First-principles data

## monoclinic zirconium(IV) oxide (P21/c), Al-H pair (Al(Zr)–H(i)), charge +1, spin 1/2, about C1 symmetry, nucleus: Zr with 7 O at 2.02 to 2.33 Å, 2.14 Å from the atom with the most spin
r²SCAN on HSE06 geometries results
remark: a lower, rearranged state exists
⁹¹Zr quadrupole coupling constant CQ: -27.7 MHz
net spin within the atom's Voronoi cell: -0.015 electrons

## HfZrO4 (Pc), F on O's site next to W on Hf's site, polar orthorhombic phase, Hf and Zr in alternate (001) planes, charge +1, spin 1, on the O site with 2 Hf and 1 Zr at a mean 2.11 Å, about C1 symmetry, nucleus: Zr with 7 O at 2.03 to 2.29 Å, 3.38 Å from the atom with the most spin
hybrid DFT (HSE06) results
remark: not checked against measurements
⁹¹Zr quadrupole coupling constant CQ: 22.4 MHz
EFG asymmetry (Vxx − Vyy)/Vzz: 0.47